Computed values

Within r2SCAN+rVV10, Mo-site Re in wolframite-type nickel(II) molybdate (1/4 substitution) (remark: not the ground state) is found to have a total magnetization of the cell of 7 μB and a highest spin moment of any atom of 1.622 μB.
Ni-site Pt in Y2NiGe3 (P6/mmm, hexagonal) (1/4 substitution) was studied in r2SCAN meta-GGA, where its density of states within about 0.4 eV of the Fermi energy equals 0.342 states/eV per atom.